B2GP-PLYP-D3(BJ)//ωB97X-D3(BJ) run on dissociative (e,2e) ionization of gas-phase TiF2(OH) to OH⁺ and neutral TiF2 (remark: not checked against measurements) finished: thermochemical onset at 0 K = 18.11 eV
transition-state theory on ωB97M-V//r2SCAN+rVV10 run on Si0.5Ge0.5(100)(2×1)-H with all dimer atoms singly H-terminated, reaction Si-H* + AlMe3 → Si-AlMe2* + CH4 (ligand exchange on a hydrogen-ended surface), surface supercell of 1.22 nm² (remark: not checked against measurements; one random arrangement of the alloy) finished: log10 of the rate constant in s⁻¹ from the adsorbed state at 300 °C = 1.4, log10 of the rate constant in s⁻¹ from the adsorbed state at 400 °C = 3.0
rev-vdW-DF2//r2SCAN+rVV10 run on amorphous HfO2 surface with an F coverage of 6.7 nm⁻², reaction Hf* + 4 F* + H2(g) → Hf vacancy + HfHF3(g) + HF(g) at a top Hf atom (originally bonded to 5 F and 1 O), cell area 1.19 nm² (remark: r2SCAN+rVV10 missed its lab check on which materials etch; one patch of a glass that a learned potential made; the surface is metastable, as it has a lower form) finished: overall reaction energy per atom removed = 5.49 eV
scalar-relativistic Hartree-Fock run on isolated system of one neutral lithium atom and one neutral boron atom, lowest potential curve found, separated-atom asymptote set to zero (remark: not checked against measurements) finished: interaction energy ΔE_int at 0.05 Å = 3296.7 eV, interaction energy ΔE_int at 0.07 Å = 2138.9 eV, interaction energy ΔE_int at 0.1 Å = 1316.6 eV, interaction energy ΔE_int at 0.125 Å = 957.3 eV, interaction energy ΔE_int at 0.15 Å = 729.8 eV, interaction energy ΔE_int at 0.2 Å = 460.8 eV